With DFT-LDA, we obtain for RbCuC2 (P42/mmc) (remark: doubtful: it relaxed to a cell whose proportions differ from the given one's by over 8%) a ΔE_f of 0.52 eV atom⁻¹.
Calculations on Be2SeS (P-4m2) with r²SCAN yield a ΔE_f of -1.07 eV atom⁻¹.